Simulation summary

| crystal | symmetry | functional | calculated band gap [eV] |
|---|---|---|---|
| PbAl2Sb2O7 | R32 | HSE06 | 3.80 |
| Y2MgMnO6 | P21/c | HSE06 | 4.06 |